Calculated properties

We ran a collision-limit estimate on ωB97M(2)//PBE0-D3(BJ) on the gas-phase reaction As(nPr)Cl2 → AsCl2 + nPr (remark: not checked against measurements) and found that its upper limit of log10 k∞ (k∞ in s⁻¹) at 200 °C is -9.1, its upper limit of log10 k∞ (k∞ in s⁻¹) at 300 °C is -4.0 and its upper limit of log10 k∞ (k∞ in s⁻¹) at 400 °C is -0.5.
When chromium-doped HfO2 in the polar Pca2_1 phase, Cr on 18.8% of cation sites with compensating V_O on 4.69% of O sites (stress-free, one quasi-random Hf26Cr6O61 cell) is calculated with PBEsol (remark: not checked against measurements; uncertain, as one strain is very soft), the polycrystalline bulk modulus in the Hill approximation is 162 GPa and the Hill shear modulus, GH is 79 GPa.